Simulation summary

KRbLaYTe4 (P2/m)
functional: DFT (r2SCAN)
remark: without LO-TO splitting
maximum zone-center phonon frequency (no LO-TO splitting): 163 cm^-1

orthorhombic strontium lanthanum gold sulfide SrLaAuS3 (Cmcm, #63), at the lattice parameters of SrYAuS3
functional: DFT (r2SCAN)
remark: without LO-TO splitting
maximum zone-center phonon frequency (no LO-TO splitting): 302 cm^-1

hexagonal Zr3Ti3Si2P (P-62m, #189)
functional: PET-OMat-S (machine-learned potential)
remark: without LO-TO splitting
maximum zone-center phonon frequency (no LO-TO splitting): 404 cm^-1

MoWGe4 (Cmmm), at 3 GPa
functional: hybrid DFT (HSE06)
remark: without LO-TO splitting
maximum zone-center phonon frequency (no LO-TO splitting): 286 cm^-1

Rh4Fe (I4/m)
functional: DFT (r2SCAN)
remark: not the ground state; without LO-TO splitting
maximum zone-center phonon frequency (no LO-TO splitting): 232 cm^-1

trigonal calcium cadmium oxide Ca2CdO3 (P-3m1, #164), at the lattice parameters of Ca2MgO3
functional: DFT (LDA)
remark: without LO-TO splitting
maximum zone-center phonon frequency (no LO-TO splitting): 573 cm^-1

orthorhombic Ru-Al compound RuAl2 (Fddd, #70)
functional: rev-vdW-DF2
remark: without LO-TO splitting
maximum zone-center phonon frequency (no LO-TO splitting): 457 cm^-1

tetragonal zinc lead mercury sulfide ZnPb2HgS4 (P-42m, #111)
functional: PET-OMat-S (machine-learned potential)
remark: without LO-TO splitting
maximum zone-center phonon frequency (no LO-TO splitting): 263 cm^-1

Cs3KAu2AsP (Pm)
functional: DFT (r2SCAN)
remark: without LO-TO splitting
maximum zone-center phonon frequency (no LO-TO splitting): 290 cm^-1

tetragonal lead chromium oxide Pb2CrO4 (I4/mmm, #139)
functional: DFT-PBEsol
remark: without LO-TO splitting
maximum zone-center phonon frequency (no LO-TO splitting): 515 cm^-1

PtAu5 (C2/m), at 4 GPa
functional: PET-MAD-S 1.6 (machine-learned potential)
remark: without LO-TO splitting
maximum zone-center phonon frequency (no LO-TO splitting): 159 cm^-1

hexagonal rubidium sodium phosphide Rb2NaP (P63/mmc, #194)
functional: DFT (LDA)
remark: without LO-TO splitting
maximum zone-center phonon frequency (no LO-TO splitting): 181 cm^-1

Mg2Hf2Pd (I4/mmm)
functional: HISS
remark: without LO-TO splitting
maximum zone-center phonon frequency (no LO-TO splitting): 250 cm^-1

Ag3TiF7 (Cm), on the lattice of Ag3HfF7
functional: DFT-PBEsol
remark: without LO-TO splitting
maximum zone-center phonon frequency (no LO-TO splitting): 538 cm^-1

monoclinic tungsten molybdenum selenide WMoSe4 (Cm, #8), P = 2 GPa
functional: GFN1-xTB (tight binding)
remark: doubtful: it relaxed to a cell whose proportions differ from the given one's by over 8%; without LO-TO splitting
maximum zone-center phonon frequency (no LO-TO splitting): 309 cm^-1

rhombohedral sodium magnesium mercury fluoride Na2MgHgF6 (R3, #146), -0.5% axial strain in the [1-100] direction
functional: DFT-PBEsol
remark: without LO-TO splitting
maximum zone-center phonon frequency (no LO-TO splitting): 448 cm^-1

monoclinic Cu2Al2S3Te (C2, #5), biaxially strained by +2.25% in the (100) plane
functional: DFT-PBEsol
remark: without LO-TO splitting
maximum zone-center phonon frequency (no LO-TO splitting): 411 cm^-1

monoclinic Cd-Ga-Al compound Cd2GaAl2 (P2/m, #10)
functional: DFT-PBEsol
remark: without LO-TO splitting
maximum zone-center phonon frequency (no LO-TO splitting): 240 cm^-1

tetragonal gallium aluminum nitride Ga2AlN3 (I-4m2, #119)
functional: DFT-PBEsol
remark: without LO-TO splitting
maximum zone-center phonon frequency (no LO-TO splitting): 735 cm^-1

TaRu3Ge2 (P4/mmm)
functional: HSEsol
remark: without LO-TO splitting
maximum zone-center phonon frequency (no LO-TO splitting): 256 cm^-1

tetragonal Ti-Mo-Pt compound Ti3Mo2Pt (P4/mmm, #123), P = 6 GPa
functional: hybrid DFT (HSE06)
remark: without LO-TO splitting
maximum zone-center phonon frequency (no LO-TO splitting): 309 cm^-1

MoSi2-type Au2Al (I4/mmm, #139), biaxially strained by +1% in the (001) plane, cell otherwise fixed
functional: DFT (LDA)
remark: without LO-TO splitting
maximum zone-center phonon frequency (no LO-TO splitting): 209 cm^-1

monoclinic zirconium titanium sulfide ZrTiS6 (Pm, #6), strained +5.4% in shear between [010] and [001]
functional: HSE06+D3(BJ)
remark: without LO-TO splitting
maximum zone-center phonon frequency (no LO-TO splitting): 591 cm^-1

Mg2Sb2S4BrCl (Cm)
functional: DFT-PBEsol
remark: without LO-TO splitting
maximum zone-center phonon frequency (no LO-TO splitting): 348 cm^-1